First-principles data

crystal & space group & functional & result \\
\hline
CaFeSi₃ & I4mm, No. 107 & r²SCAN+SOC & magnetocrystalline anisotropy constant 0.15 MJ/m³; MCA energy 0.073 meV per magnetic atom \\
VMoSe₂S₂ & P-6m2, No. 187 & r²SCAN+SOC & magnetocrystalline anisotropy constant -0.15 MJ/m³; MCA energy -0.11 meV per magnetic atom \\
MnCoRhAl & F-43m & r²SCAN+SOC & magnetocrystalline anisotropy constant -0.93 MJ/m³; MCA energy -0.15 meV per magnetic atom \\
ScHf₄Co₅ & P4/mmm, No. 123 & r²SCAN+SOC & magnetocrystalline anisotropy constant 1.28 MJ/m³; MCA energy 0.25 meV per magnetic atom; anisotropy field B_a 11 T; magnetic hardness parameter κ 4.25; upper bound on (BH)_max 18 kJ/m³ \\
WFe₁₄Ge & Cmmm, No. 65 & r²SCAN+SOC & magnetocrystalline anisotropy constant 0.21 MJ/m³; MCA energy 0.018 meV per magnetic atom; anisotropy field B_a 0.26 T; magnetic hardness parameter κ 0.25; upper bound on (BH)_max 377 kJ/m³ \\
C32H26Mn2N4O10 & P-1 & r²SCAN+SOC & magnetocrystalline anisotropy constant 0.027 MJ/m³; MCA energy 0.058 meV per magnetic atom \\
Mg₃MnPd₄ & P4/mmm, No. 123 & r²SCAN+SOC & magnetocrystalline anisotropy constant 0.13 MJ/m³; MCA energy 0.10 meV per magnetic atom \\
Mg₂MnCr₃S₈ & R-3m, No. 166 & r²SCAN+SOC & magnetocrystalline anisotropy constant 0.0067 MJ/m³; MCA energy 0.0028 meV per magnetic atom; anisotropy field B_a 0.030 T; magnetic hardness parameter κ 0.16; upper bound on (BH)_max 13 kJ/m³ \\
TiCr3Al2C2 & P3m1 & r²SCAN+SOC & magnetocrystalline anisotropy constant 0.19 MJ/m³; MCA energy 0.037 meV per magnetic atom \\
Na5MnZr2F15 & Cmcm & r²SCAN+SOC & magnetocrystalline anisotropy constant 0.0059 MJ/m³; MCA energy 0.011 meV per magnetic atom \\
Li4CrSnO6 & C2 & r²SCAN+SOC & magnetocrystalline anisotropy constant 0.0064 MJ/m³; MCA energy 0.0044 meV per magnetic atom \\
Hf₂CrPd & P4/mmm, No. 123 & r²SCAN+SOC & magnetocrystalline anisotropy constant 0.14 MJ/m³; MCA energy 0.061 meV per magnetic atom \\
Zr2FePt3Si4 & P-4m2 & r²SCAN+SOC & magnetocrystalline anisotropy constant 0.17 MJ/m³ \\
Mn₂Ni₉Zn & P4/mmm, No. 123 & r²SCAN+SOC & magnetocrystalline anisotropy constant -0.034 MJ/m³; MCA energy -0.0028 meV per magnetic atom \\
MgCoNiAl & F-43m, No. 216 & r²SCAN+SOC & magnetocrystalline anisotropy constant 0.073 MJ/m³; MCA energy 0.023 meV per magnetic atom \\
Ni₃Cu & Pnma, No. 62 & r²SCAN+SOC & magnetocrystalline anisotropy constant 0.13 MJ/m³; MCA energy 0.012 meV per magnetic atom; anisotropy field B_a 0.62 T; magnetic hardness parameter κ 0.75; upper bound on (BH)_max 59 kJ/m³ \\
Fe₅Ni₄Cu & P-1, No. 2 & r²SCAN+SOC & magnetocrystalline anisotropy constant 1.26 MJ/m³; MCA energy 0.099 meV per magnetic atom; anisotropy field B_a 1.8 T; magnetic hardness parameter κ 0.71; upper bound on (BH)_max 629 kJ/m³ \\
CaCrCoP₂ & I-4m2, No. 119 & r²SCAN+SOC & magnetocrystalline anisotropy constant 0.29 MJ/m³; MCA energy 0.072 meV per magnetic atom \\
LiVF₃ & R3c, No. 161 & r²SCAN+SOC & magnetocrystalline anisotropy constant 0.020 MJ/m³; MCA energy 0.0070 meV per magnetic atom \\
Rb₃V₂F₇ & I4/mmm, No. 139 & r²SCAN+SOC & magnetocrystalline anisotropy constant 0.010 MJ/m³; MCA energy 0.0063 meV per magnetic atom \\
BaCrN3 & Cmcm & r²SCAN+SOC & magnetocrystalline anisotropy constant 0.045 MJ/m³; MCA energy 0.022 meV per magnetic atom \\
NbCo₂Ru & P4/mmm, No. 123 & r²SCAN+SOC & magnetocrystalline anisotropy constant 0.18 MJ/m³; MCA energy 0.029 meV per magnetic atom \\
V₂FePt₉ & P4/mmm, No. 123 & r²SCAN+SOC & magnetocrystalline anisotropy constant 5.07 MJ/m³; MCA energy 1.9 meV per magnetic atom \\
Cr₂VS₄ & C2/m, No. 12 & r²SCAN+SOC & magnetocrystalline anisotropy constant 0.039 MJ/m³; MCA energy 0.0095 meV per magnetic atom \\